Simulation summary

Crystal	Symmetry	System	Theory	Remark	Result
neutral Ir atom interacting with a neutral Pb atom in vacuum	-	state: lowest found, energy reference: free atoms	scalar-relativistic Hartree-Fock	not checked against measurements; lacks spin-orbit coupling, which matters here	interaction energy (2 Å apart) 4.406 eV; interaction energy (2.2 Å apart) 0.996 eV; interaction energy (2.4 Å apart) -0.282 eV
*CH3COH → *CH3CO + *H over Rh(111)	-	-	RPBE//rev-vdW-DF2	-	activation barrier from the adsorbed reactant 0.53 eV
amorphous indium gallium zinc oxide with an atomic ratio of In:Ga:Zn = 3:1:2	-	O atom (bonded to 1 In, 2 Ga and 1 Zn; 2.76 Å from the defect) at interstitial H (charge -1; as H on metal; nearest metals Zn at 1.8 Å, In at 1.9 Å, Zn at 2.5 Å, In at 2.7 Å and Ga at 3.3 Å)	r2SCAN meta-GGA	such values missed their lab check; a learned potential made the glass; usually not the lowest form at this charge; includes a lasting rearrangement of the glass	quadrupole coupling C_Q of ¹⁷O 3.21 MHz; field-gradient asymmetry η 0.73
interstitial Sr atom in fluorinated silicate glass (SiOF) containing 7% F	-	charge state +2, averaged over cells	DD-PBE0 on r²SCAN geometries	not checked against measurements; the glass is a bond-switching model	barrier to migrate 10 Å from its lowest site 0.92 eV
bare Ru(0001) surface	-	surface Ru atom (bonded to 9 Ru, and to Cl of the adsorbate; level with the adsorbate-free surface's top heavy atom; one of 4 alike) beside intact adsorbed WCl5, 0.99 nm⁻² coverage	RPBE ΔSCF on r²SCAN+rVV10 geometries	its lab check passed, but had no case like this; at best metastable, as a reacted form is lower	core-level Ru 3d5/2 binding energy (from the Fermi level, calibrated to one measured line) 279.65 eV; core-level Ru 3d5/2 binding-energy shift (relative to the substrate's own line) -0.34 eV
hexagonal La2O3	P-3m1	interstitial Al, with the pure elements as reservoirs	HSE06 hybrid DFT	a lower state may be missing; not checked against measurements	formation energy with Fermi level in mid gap -0.46 eV; most stable charge with Fermi level in mid gap 3 e; formation energy with Fermi level at valence band top (charge +3) -8.37 eV
gas-phase reaction Ru(EtCp)2 → Ru(EtCp) + EtCp	-	-	optB88-vdW//PBE0-D3(BJ)	not checked against measurements	reaction enthalpy at 298 K 556.3 kJ/mol
diamond-cubic Ge	Fd-3m	vacancy of Ge next to a vacancy of Ge, at the measured lattice, charge -2, spin 1, about C2h symmetry, nucleus: Ge with 4 Ge at 2.45 to 2.51 Å, 4.0 Å from the atom with the most spin, mean of 4 alike	HSE06 hybrid DFT	the ground state is unsure; probably depends on the cell's size; the isotropic part lacks core polarization	principal ⁷³Ge hyperfine value (smallest in size) -5.20 MHz; principal ⁷³Ge hyperfine value (middle in size) -5.35 MHz; principal ⁷³Ge hyperfine value (largest in size) -7.32 MHz
ZnTe (zinc telluride)	F-43m	shifted (110) APB, translation state displaced in-plane from the ideal structure, recurring with a period of 30 Å	HSE06 on r²SCAN geometries	not checked against measurements	calculated band gap without the fault 2.238 eV
4H-carborundum	-	Y replacing C (YC), 4H, [Y_C(k)] = 1×10²⁰ cm⁻³, q = +3, Y atom relaxed off-site, akin to an interstitial–vacancy complex, electron–phonon scattering not included	HSE06 (partly with r²SCAN force constants) + T-matrix and Boltzmann transport	the same calculation in r2SCAN missed its lab check on dopants that give free carriers; the defect's scattering is probably a little low; from a small supercell, whose images affect the defect strongly	mean phonon-defect scattering rate from the force-constant change alone (2 THz) 0.42 ns⁻¹; mean phonon-defect scattering rate from the force-constant change alone (3 THz) 2.4 ns⁻¹; mean phonon-defect scattering rate from the force-constant change alone (4 THz) 9.6 ns⁻¹; mean phonon-defect scattering rate from the force-constant change alone (6 THz) 160 ns⁻¹; mean phonon-defect scattering rate from the force-constant change alone (8 THz) 250 ns⁻¹; mean phonon-defect scattering rate from the force-constant change alone (12 THz) 250 ns⁻¹
the gas-phase dissociation GeH(OH) → Ge(OH) + H	-	-	ωB97M-V//ωB97X-D3(BJ)	not checked against measurements	bond dissociation energy at 0 K 2.85 eV
the gas-phase addition Mo((CH3)3CN)2(N(CH3)2)2 + H2O → Mo((CH3)3CNH)((CH3)3CN)(N(CH3)2)2(OH)	-	-	PW6B95-D3(BJ)//ωB97X-D3(BJ)	not checked against measurements	reaction enthalpy at 298 K -12.1 kJ/mol
polar Pca2₁ phase of ZrO2 with 6.25 cat.% Ce	-	(111) film, -2% biaxial strain, Zr30Ce2O64 SQS cell, homogeneous polarization switching with polar and spacer layers interchanged	r²SCAN+rVV10	this method missed its lab check; real films switch at far lower fields	intrinsic coercive field from the path's steepest slope (forward) 6.4 MV/cm; intrinsic coercive field from the path's steepest slope (backward) 6.4 MV/cm
wurtzite AlN	P63mc	Sc on Al's site, neutral, averaged over directions	PBEsol (partly with r²SCAN force constants) + T-matrix and Boltzmann transport	the same calculation in r2SCAN missed its lab check	lattice thermal conductivity at 300 K (1e17 defects/cm³) 312 W/(m K); lattice thermal conductivity at 300 K (1e18 defects/cm³) 309 W/(m K); lattice thermal conductivity at 300 K (1e19 defects/cm³) 281 W/(m K); lattice thermal conductivity at 300 K (1e20 defects/cm³) 185 W/(m K); lattice thermal conductivity at 300 K (1e21 defects/cm³) 77.4 W/(m K)
amorphous SiO2 with 4.1 OH/nm²	-	reaction [C5H15N2Si]* + Ru(tmm)(CO)3 → [C5H15N2Si]Ru(tmm)(CO)2* + CO (Ru(tmm)(CO)3 = tricarbonyl(trimethylenemethane)ruthenium) at a full inhibitor layer of tris(dimethylamino)(methyl)silane (bound by SiMe(NMe2)3 + H* → SiC5H15N2* + C2H7N; 1.4 per nm²), in-plane cell area 1.45 nm², pressure of the gas 10 Pa	transition-state theory on HSE06-D3(BJ)//r²SCAN+rVV10	not checked against measurements; an unconfirmed saddle; one patch of a glass that a learned potential made; the slab has a lower form; with estimated vibrations	log10 of the rate constant of the reaction from the adsorbed state in s⁻¹ (250 °C) -8.5
gas-phase reaction MoO2(Me-amd)2 + H2 → MoO2H(Me-amd) + HMe-amd	-	Me-amd: N,N'-dimethylacetamidinato	PBE0-D3(BJ)	not checked against measurements	reaction enthalpy at 298 K 60.5 kJ/mol; reaction entropy at 298 K and 1 bar 76 J/(mol K)
outward diffusion of N at the stepped Ir(211) surface	-	1.4 N atoms/nm², from its most stable site 2.15 to 4.3 Å deep to that up to 2.15 Å deep	RPBE + harmonic transition-state theory on rescaled rev-vdW-DF2 geometries and vibrations	-	log10 of the rate constant in s⁻¹ (200 °C) -4.1; log10 of the rate constant in s⁻¹ (300 °C) -1.1; log10 of the rate constant in s⁻¹ (400 °C) 1.0
C (carbon)	Fd-3m	substitutional vanadium, most stable geometry for each charge state	HSE06 hybrid DFT	-	lowest principal value of the elastic dipole (positive if it expands the crystal) (charge 0) 29.4 eV; middle principal value of the elastic dipole (positive if it expands the crystal) (charge 0) 29.4 eV; highest principal value of the elastic dipole (positive if it expands the crystal) (charge 0) 36.2 eV
generalized stacking fault at half of the 1/6[11-2] displacement on (111) in a random fcc Cu0.917Ni0.083 alloy	-	no solute enrichment or depletion	RPBE on r²SCAN geometries	not checked against measurements	generalized stacking fault energy 167 mJ/m²
bromine-passivated (2×1) reconstruction of the silicon (001) surface, outside the reaction site	-	reaction SiH2Cl2(g) → SiHCl2* + H* (dissociative adsorption) at the two atoms of one dimer (bare Si and bare Si), surface supercell of 2.36 nm²	RPBE//r²SCAN+rVV10	r2SCAN+rVV10 missed its lab check on barriers	activation barrier (from the adsorbed state) 0.49 eV; transition-state energy (relative to the separated reactants) 0.66 eV; reverse barrier 1.74 eV; overall barrier (largest rise from any state to a later one) 0.66 eV
H at an interstitial site in amorphous In-Ga-Zn oxide (In:Ga:Zn = 1:2:1 at. ratio)	-	number of atoms: 171, sample index: 5	HISS	a learned potential made the glass; not checked against measurements	transition level below conduction band (+1/-1, between each charge's most stable site, counting only the hydride at -1) -0.02 eV; transition level below conduction band (+1/-1, between each charge's most stable site) 0.25 eV
Mn at the bcc Mo Σ19(116)[1-10] STGB	-	substitutional solute on the Mo site, 3.27 atoms nm⁻²	GGA-PBEsol	the functionals differ on the solute's moment	magnetic moment of the Mn solute 0.00 μB
amorphous oxide of In and Ga in the atomic ratio 1:1	-	In atom (bonded to 6 O; 2.04 Å from the defect) at an O vacancy (charge +2; the missing O was bonded to 1 In and 3 Ga; nearest metals In at 2.0 Å, Ga at 2.3 Å, Ga at 2.5 Å, Ga at 2.6 Å and Ga at 2.9 Å)	r2SCAN meta-GGA	not checked against measurements; a learned potential made the glass; without the cell's charged background, about 0.2 eV higher per unit of positive charge; with the core hole its sign may differ	initial-state In 1s binding-energy shift (relative to its element's mean in the defect-free film) 0.08 eV; initial-state In 1s binding-energy shift (relative to the same atom without the defect) -0.09 eV
alpha-aluminum(III) oxide	-	Cu interstitial (Cu(i)), charge +2, spin 1/2, about Ci symmetry, nucleus: O with 4 Al at 1.84 to 2.00 Å, 4.61 Å from the atom with the most spin, mean of 4 alike	PBEsol on HSE06 geometries	-	isotropic ¹⁷O hyperfine coupling a -1.11 MHz; axial ¹⁷O hyperfine coupling b (A∥ = a + 2b) -0.94 MHz; quadrupole coupling eQVzz/h of ¹⁷O 2.27 MHz; net spin on the atom (in its Voronoi cell) 0.005 electrons
an O vacancy in amorphous In-Ga-Zn oxide (In:Ga:Zn = 2:1:3)	-	162-atom sample no. 2, Fermi level at the conduction band minimum, against ½O2	r2SCAN meta-GGA	a learned potential made the glass; not checked against measurements; corrected for the glass's own relaxation	lowest formation energy plus long-range migration barrier (charge +2) 2.45 eV
gas-phase electron-impact dissociative ionization e + SOBr2 → SOBr⁺ + Br + 2e	-	-	CCSD(T)//ωB97X-D3(BJ)	not checked against measurements	thermochemical threshold energy at 0 K 10.88 eV
amorphous Si3N4 with 4.3 NH2 and 4.3 NH per nm²	-	reaction N-H* + PH2(tBu) → N-PH2* + isobutane (PH2(tBu) = (tert-butyl)phosphine), 1.16 nm² cell, gas at 10 Pa	transition-state theory on r²SCAN+rVV10	this method missed its lab check on sticking probabilities; its edge-sharing tetrahedra may be unusually reactive; one patch of a glass that a learned potential made; the slab has a lower form; with estimated vibrations	log10 of the net rate per site in s⁻¹, ignoring competing reactions (150 °C) -28.7; log10 of the net rate per site in s⁻¹, ignoring competing reactions (250 °C) -23.4; log10 of the net rate per site in s⁻¹, ignoring competing reactions (350 °C) -19.7; log10 of the net rate per site in s⁻¹, ignoring competing reactions (450 °C) -17.1
the gas-phase protolysis NbF5 + (CH3)3CNH2 → Nb((CH3)3CNH)F4 + HF	-	-	ωB97X-D3(BJ)	-	Nb-F distance (reacting bond in the first reactant) 1.87 Å; Nb-F Mayer bond order (reacting bond in the first reactant) 0.93; Hirshfeld charge on the Nb in the first reactant 1.16 e; H-N distance (reacting bond in the second reactant) 1.02 Å; H-N Mayer bond order (reacting bond in the second reactant) 0.99
neutral Hf atom interacting with a neutral Pt atom in vacuum	-	lowest-lying state found, central collision (b = 0), energy in the centre-of-mass frame	scalar-relativistic CCSD(T)	not checked against measurements; lacks spin-orbit coupling, which matters here	distance of closest approach (at 1 eV) 1.752 Å; distance of closest approach (at 3 eV) 1.707 Å; distance of closest approach (at 10 eV) 1.600 Å; distance of closest approach (at 30 eV) 1.436 Å; distance of closest approach (at 100 eV) 1.207 Å
amorphous oxide of Ga and Zn in the atomic ratio 1:5	-	Ga atom (bonded to 4 O; 3.99 Å from the defect) at an O vacancy holding two H (charge 0; as two H on metals; the missing O was bonded to 2 Ga and 1 Zn; nearest metals Ga at 1.7 Å, Zn at 1.9 Å, Ga at 2.9 Å, Zn at 3.4 Å and Zn at 3.6 Å)	LAK on r²SCAN geometries	such values missed their lab check; a learned potential made the glass; includes a lasting rearrangement of the glass	quadrupole coupling C_Q of ⁷¹Ga 21.0 MHz
reaction CHF2OCH3(g) → CH3OCF2(g) + H(g)	-	parent molecule: difluoromethyl methyl ether	B2GP-PLYP-D3(BJ)//ωB97X-D3(BJ)	not checked against measurements	bond dissociation energy at 0 K 4.31 eV
Sr-Zr co-doped wurtzite GaN with 25% Sr and 25% Zr on the cation sites	-	stress-free, Ga24Sr12Zr12N48 SQS supercell, one configuration	r2SCAN meta-GGA	not checked against measurements	longitudinal sound speed along c at open circuit 5.51 km/s